| Compound | Space group | System | Theory | Remark | Dissolution enthalpy under solute-saturated conditions [eV] | Relaxation volume ΔV_rel [Å³ per solute atom] |
|---|---|---|---|---|---|---|
| GdRu2SiC | Cmcm, #63 | single copper impurity atom | r2SCAN | it replaces Ru | 0.38 | -1.5 |
| Cu2GeTe3 | Imm2, #44 | single selenium impurity atom | r²SCAN+rVV10 | it replaces Te | 0.08 | -10.8 |